Sn2SeS (Cm)
functional: r²SCAN
maximum zone-centre vibrational frequency of the computational cell: 281.8 cm^-1
formation energy referenced to the I4/m phases of SnS and SnSe: 5.362 meV/atom